{"compound": "NbTa", "space_group": "Cmmm, #65", "system": "shear strain of +0.75% between the [010] and [001] directions", "method": "GGA-PBE", "theoretical band gap Eg [eV]": 0.00}
{"compound": "K2CaH2Br2", "space_group": "P4/mmm", "method": "HSE06@PBE", "theoretical band gap Eg [eV]": 4.83}
{"compound": "CdCa3O4", "space_group": "Cmmm, #65", "method": "r²SCAN", "theoretical band gap Eg [eV]": 3.23}
{"compound": "TiNbN2", "space_group": "P4/mmm", "system": "+1% uniaxial strain along [001]", "method": "rev-vdW-DF2", "theoretical band gap Eg [eV]": 0.00}
{"compound": "rock-salt lead selenide", "space_group": "Fm-3m, #225", "system": "uniaxially strained by -1% along [111]", "method": "HSE06@PBE", "theoretical band gap Eg [eV]": 0.66, "experimental value": "unstrained PbSe (Fm-3m): band gap 0.27 eV (approximate)"}
{"compound": "Nb2TaAsO10", "space_group": "Pm, #6", "system": "fixed TaNb2VO10 cell", "method": "r²SCAN", "theoretical band gap Eg [eV]": 1.98}
{"compound": "AuAgS", "space_group": "Cmcm, #63", "method": "PBE0@PBE", "theoretical band gap Eg [eV]": 1.87}
{"compound": "ReSr3H7", "space_group": "P63/mmc, #194", "method": "GGA-PBE", "theoretical band gap Eg [eV]": 0.85}
{"compound": "GaScN2", "space_group": "R-3m, #166", "system": "uniaxially strained by +1.5% along [0001]", "method": "GGA-PBEsol", "theoretical band gap Eg [eV]": 1.37}
{"compound": "hexagonal yttrium disilicide", "system": "(0001) in-plane biaxial strain of +1%", "method": "LDA", "theoretical band gap Eg [eV]": 0.00, "experimental value": "unstrained YSi2 (phase not stated): band gap 0 eV (metallic, no gap)"}
{"compound": "AlGa2SbAs2", "space_group": "Cm, #8", "method": "SCAN", "theoretical band gap Eg [eV]": 0.74}
{"compound": "Zr3HfO8", "space_group": "P-4m2, #115", "method": "AM05", "theoretical band gap Eg [eV]": 4.04}